DFT results

r2SCAN meta-GGA gives orthorhombic Sr$_{3}$Mg$_{3}$Sn$_{8}$ (#71) a PDOS(E$_{F}$) of strontium 4d orbitals per eV per atom of Sr of 0.35, a PDOS(E$_{F}$) of tin 5s orbitals per eV per atom of Sn of 0.067 and a PDOS(E$_{F}$) of tin 5p orbitals per eV per atom of Sn of 0.39. r2SCAN meta-GGA gives monoclinic Pd$_{3}$AgZn (#12) a PDOS(E$_{F}$) of palladium 4d orbitals per eV per atom of Pd of 0.29, a PDOS(E$_{F}$) of silver 4d orbitals per eV per atom of Ag of 0.056 and a PDOS(E$_{F}$) of zinc 3d orbitals per eV per atom of Zn of 0.006. r2SCAN meta-GGA gives rhombohedral Ca$_{3}$Ag$_{2}$Al$_{7}$ (#166) a PDOS(E$_{F}$) of calcium 3d orbitals per eV per atom of Ca of 0.42, a PDOS(E$_{F}$) of silver 4d orbitals per eV per atom of Ag of 0.046 and a PDOS(E$_{F}$) of aluminum 3p orbitals per eV per atom of Al of 0.34. r2SCAN meta-GGA gives hexagonal ScCu$_{2}$Zn (#194) a PDOS(E$_{F}$) of scandium 3d orbitals per eV per atom of Sc of 1.11, a PDOS(E$_{F}$) of copper 3d orbitals per eV per atom of Cu of 0.073 and a PDOS(E$_{F}$) of zinc 3d orbitals per eV per atom of Zn of 0.012.